First-principles data

the reaction Ru(EtCp)(dmpd)* → Ru(CH3C(CH)CHC(CH2)CH3)(EtCp)* + H* on Ru(10-15) precovered with 11.8 H per nm² (1.69 nm² cell, dmpd: 2,4-dimethylpentadienyl) was studied in rev-vdW-DF2, where its breaking C-H bond distance at the TS equals 1.56 Å, its modulus of the imaginary harmonic frequency of the transition structure on a rigid slab equals 841 1/cm, its net Bader charge on the adsorbate in the activated complex equals -0.11 e and its ZPE(TS) − ZPE(reactant state) equals -0.16 eV.

the Ni$_{2}$Al$_{3}$(10$\bar{1}$1) surface reaction Al(CH$_{2}$CHCH$_{2}$)(N(CH$_{3}$)$_{2}$) → Al(CH$_{2}$CHCH$_{2}$) + N(CH$_{3}$)$_{2}$ (Al termination, all species adsorbed) was studied in r2SCAN+rVV10//rev-vdW-DF2 (remark: this method puts whole depositions too far uphill), where its ΔE$_{rxn}$ (species adsorbed separately) equals 0.34 eV.

Within ωB97X-D3(BJ), gaseous Pt(MeCp)(OH)3 is found to have a total dipole moment of 5.49 D.

the surface reaction Ta(CO)$_{2}$* → Ta(CO)* + CO* on the N termination of ε-phase TaN(10$\bar{1}$1) was studied in rev-vdW-DF2 (remark: this method puts whole depositions too far uphill), where its ΔE$_{rxn}$ (species adsorbed separately) equals 0.82 eV.

Within r²SCAN, amorphous MoN with one added Mg atom (optimized from starting points in the largest free-volume pockets, avg. over sites) (remark: a learned potential made the glass) is found to have an electrons lost by Mg at its resting site (Bader analysis) of 1.70 e, a volume assigned to magnesium at rest by Bader partitioning of the charge density of 4.9 Å3, a magnetic moment of Mg at rest of 0 μB and a nearest-neighbor distance of Mg in the relaxed structure of 2.03 Å.

Sc on the Ga site complexed with Fe on the Ga site in wurtzite gallium nitride (charge +1, spin 2, about C1 symmetry, nucleus: Ga with 4 N at 1.93 to 2.00 Å, 3.18 Å from the atom with the most spin) was studied in r2SCAN on HSE06 geometries (remark: the isotropic part lacks core polarization; in a test radical the isotropic part was over 25% off the all-electron value), where its ⁶⁹Ga isotropic hyperfine coupling equals 17.7 MHz and its dipolar hyperfine coupling T(⁶⁹Ga) (A∥ = A$_{iso}$ + 2T) equals 1.68 MHz.

Within DD-PBE0 on HSE06 geometries, O on the As site complexed with N on the As site in ZB gallium arsenide (charge 0, spin 1/2, about Cs symmetry, nucleus: Ga with 1 N at 2.03 Å and 3 As at 2.48 to 2.50 Å, 3.38 Å from the atom with the most spin) (remark: this charge is never the stable one) is found to have a Voronoi spin population of the atom of 0.015 electrons.

Within PBE0-D3(BJ)//ωB97X-D3(BJ), the gas-phase dissociative electron attachment e⁻ + Ga(OH)(Me-amd)2 → Ga(OH)(Me-amd)⁻ + Me-amd (Me-amd: N,N'-dimethylacetamidinato) (remark: not checked against measurements) is found to have an E$_{th}$ (thermochemical, 0 K) of 2.37 eV.

an adsorbed Mo monomer on ML 1T-ZrS$_{2}$ was studied in transition-state theory on PBEsol with r2SCAN+rVV10's prefactor (remark: the same calculation in r2SCAN+rVV10 missed its lab check on barriers; assumes that the spin changes freely along the path), where its Γ$_{hop}$ per path in the easiest direction at 25 °C equals 3.6e-15 s⁻¹, its Γ$_{hop}$ per path in the easiest direction at 100 °C equals 1.1e-09 s⁻¹, its Γ$_{hop}$ per path in the easiest direction at 250 °C equals 0.0019 s⁻¹ and its Γ$_{hop}$ per path in the easiest direction at 400 °C equals 5.3 s⁻¹.

Mo((CH$_{3}$)$_{3}$CN)2(N(CH$_{3}$)$_{2}$)2* → Mo(CH$_{3}$C(CH$_{2}$)(CH$_{3}$)N)((CH$_{3}$)$_{3}$CN)(N(CH$_{3}$)$_{2}$)2* + H* on Mo(321) at an O precoverage of 7.8 nm⁻² (1.67 nm² surface supercell) was studied in harmonic transition-state theory on r2SCAN+rVV10//rev-vdW-DF2 (remark: the same calculation in rev-vdW-DF2 missed its lab check on clean surfaces' barriers; the layer rearranges into a higher form than its reference, and a lower one may exist; it may split as it lands; may be too fast, as any rise to the separated fragments isn't counted), where its log10 of the rate constant of the forward reaction in s⁻¹ at 200 °C equals 5.6, its log10 of the rate constant of the forward reaction in s⁻¹ at 300 °C equals 6.9 and its log10 of the rate constant of the forward reaction in s⁻¹ at 400 °C equals 7.8.

a shorted capacitor of wurtzite Al0.67Sc0.33N (0001) between Pt(111) electrodes (8 cation planes thick, ordered alloy with zigzag chains of the rarer cation, fcc Pt strained to fit the film, abrupt single-domain model, with W in place of the metal of the electrode's first plane at its top interface, polarized away from the top interface) was studied in RPBE on r2SCAN+rVV10 geometries (remark: not checked against measurements), where its shift of the electron Schottky barrier at the upper interface relative to the unmodified interface equals -1.08 eV.

Within HSE06-D3(BJ)//r2SCAN+rVV10, the reaction Zn(tfac)* + F* + Htfac(g) → Zn(tfac)2* + HF(g) (tfac = trifluoroacetylacetonate) at a top Zn atom (originally bonded to 5 F) on ZnF$_{2}$ (110) (surface unit cell of 1.65 nm²) (remark: not checked against measurements; a state may be metastable) is found to have a ligand uptake energy (negative = exothermic) of 0.55 eV.